Simulation summary

Within HISS, interstitial H near the interface of HfO2/SiO2 on Si0.75Ge0.25(001) strained to Si (0.4 Å into the Si0.75Ge0.25 from interface 4, the lower (001) face of Si0.75Ge0.25 against SiO2, bonded to 2 Si at charge +1, bonded to 1 Si at charge -1) (remark: one site in one model; a metastable level in HSE06; the same calculation in HSE06 missed its lab check) is found to have a thermodynamic charge-state transition energy (+1/0) from the valence band top of Si0.75Ge0.25 of 0.91 eV and a thermodynamic charge-state transition energy (0/-1) from the valence band top of Si0.75Ge0.25 of 0.40 eV.
Within PBEsol on r2SCAN geometries, Be_In at the (110) APB in indium arsenide (InAs) (space group F-43m, no. 216) (translated along the interface relative to the ideal geometry, total charge -1) (remark: not checked against measurements; the reference site may not be converged) is found to have a segregation energy at the site closest to the fault plane (negative = bound) of 0.099 eV and a segregation energy at the lowest-energy site near the fault (negative = bound) of 0.038 eV.
Within r²SCAN, the nonpolar orthorhombic Pbcn polymorph of HfO2 at an Sr cation fraction of 3.12% and a compensating O-vacancy site fraction of 1.56% (in-plane lattice fixed to the polar phase's (001) plane at -1% biaxial strain, most stable orientation of this phase, one Hf31SrO63 special quasirandom structure) (remark: not checked against measurements) is found to have a smallest pseudocubic lattice constant of 4.985 angstrom, an intermediate pseudo-cubic cell parameter of 5.207 angstrom and a maximum pseudocubic lattice parameter of 5.685 angstrom.
Within B2GP-PLYP-D3(BJ)//ωB97X-D3(BJ), the gas-phase ion-pair formation e⁻ + GeMeF3 → GeF3⁻ + CH3⁺ + e⁻ (remark: not checked against measurements) is found to have a thermochemical onset at 0 K of 9.70 eV.
a vacuum-separated ZrO2 (011) slab containing 8 cation planes and constructed from the non-centrosymmetric orthorhombic structure (space group Pca2_1) (polarization along the c axis, (1×2) surface cell, 1 O²⁻ added to the positive side and 1 removed from the negative side per 76 Å²) was studied in one-shot HSE06 on r2SCAN+rVV10 orbitals and geometries (remark: not checked against measurements; the k-mesh can miss a band edge), where its ionization energy at the positive polar face equals 6.41 eV, its VBM depth below the vacuum level of the negative polar face equals 6.64 eV, its electron affinity of the positive polar surface equals 1.97 eV, its EA of the negatively polarized surface equals 2.19 eV and its calculated bandgap (counting any surface states) equals 4.45 eV.
intermetallic Y2Au2Sn (space group P4_2/mnm, no. 136) (cell and coordinates from the r²SCAN meta-GGA) was studied in r2SCAN + spin-orbit coupling + Boltzmann transport with a constant relaxation time (remark: the same calculation in r2SCAN missed its lab check on Hall coefficients for a constant mean free path; so anisotropic that a polycrystal's value can lie far from the mean), where its weak-field ordinary Hall coefficient at 295 K with the magnetic field along the a axis equals -4.15 ×10⁻¹⁰ m³/C, its ordinary Hall resistivity per unit field ρ_H/B at 295 K for weak B along c (negative for electron-like conduction) equals 5.75 ×10⁻¹⁰ m³/C and its orientation-averaged normal Hall coefficient at 295 K (low field, negative for n-type conduction) equals -0.848 ×10⁻¹⁰ m³/C.
gaseous PtI (name: platinum monoiodide) was studied in CCSD(T)//ωB97X-D3(BJ) (remark: not checked against measurements; includes a large, rough spin-orbit shift), where its IP_vert equals 8.65 eV and its adiabatic electron affinity equals 2.41 eV.
the protonolysis channel of the gas-phase WF6 + (CH3)3CNH2 reaction leading to W((CH3)3CNH)F5 + HF was studied in PBE0-D3(BJ)//ωB97X-D3(BJ) (remark: the same calculation in ωB97M-V missed its lab check on activation energies), where its 298 K activation enthalpy for the singlet channel measured from the separated-reactant asymptote equals 86.0 kJ mol⁻¹.